Computed values

Compound  Symmetry  Case  Method  Remark  ²⁷Al nuclear quadrupole coupling constant (NQCC) [MHz]  Voronoi spin population of the atom [electrons]
α-Al₂O₃  R3̄c  sulfur-on-oxygen substitution (SO), charge +1, spin 1/2, about C2 symmetry, nucleus: Al with 6 O at 1.84 to 2.06 Å, 4.74 Å from the atom with the most spin, mean of 2 alike  r2SCAN on HSE06 geometries  this charge is never the stable one  3.40  0.004
wurtzite AlN  P63mc  Mg on Al's site next to Zr on Al's site, charge -1, spin 1/2, about Cs symmetry, nucleus: Al with 4 N at 1.84 to 1.90 Å, 3.25 Å from the atom with the most spin, mean of 2 alike  r2SCAN on HSE06 geometries  -  2.84  0.008